* Ga2Al2PNSb2 (P2): optB86b-vdW (remark: doubtful: the cell and its end members may not have kept one structure) energy of mixing from GaAlPSb and GaAlNSb in the P2221 structure 36.50 meV/atom